Formula & Symmetry & System & Functional & E$_{vac}$ − E$_{F}$ [eV] & experimental value \\
\hline
(10$\bar{1}$0)-oriented MoNiP surface & P$\bar{6}$2m, no. 189 & Mo termination above P & r2SCAN & 4.2 & - \\
(100)-oriented La$_{2}$RuIr$_{3}$P$_{4}$ surface & P$\bar{4}$m2, no. 115 & LaIr$_{2}$P$_{2}$ termination above LaRuIrP$_{2}$ & r2SCAN & 4.0 & - \\
(10$\bar{1}$4)-oriented SrAg$_{4}$Sb$_{2}$ surface & R$\bar{3}$m, no. 166 & Ag termination above Ag and SrSb$_{2}$ & r2SCAN & 3.8 & - \\
YFeRh4Ga2 & P4/mmm & (100) surface, ending in FeRh2Ga over YRh2Ga & r2SCAN & 4.6 & - \\
(100)-oriented InCr$_{2}$Se$_{4}$ surface & Fd$\bar{3}$m, no. 227 & In termination above 2 Se & r2SCAN & 4.3 & - \\
(001)-oriented Y$_{6}$C$_{2}$PSe$_{3}$ surface & C2/m, no. 12 & P termination above Y & r2SCAN & 5.6 & - \\
(131)-oriented SrIn surface & Fdd2, no. 43 & 2 Sr termination above In & r2SCAN & 2.7 & - \\
Y2Ir2O7 & Fd-3m & (111) surface, ending in 3 O over O & r2SCAN & 5.5 & - \\
TbFe2Si2 & I4/mmm & (101) surface, ending in Fe over Si & r2SCAN & 4.4 & - \\
(110)-oriented ytterbium hexaboride surface & Pm$\bar{3}$m, no. 221 & YbB$_{2}$ termination above 2 B & r2SCAN & 3.3 & YbB6 (Pm-3m): work function = 3.13 eV (thermionic) \\
(111)-oriented η-carbide Mo$_{4}$Co$_{2}$C surface & - & 3 Mo termination above MoC$_{3}$ & r2SCAN & 4.3 & - \\
W2As3 & C2/m & (20-1) surface, ending in As over As and W & r2SCAN & 5.3 & - \\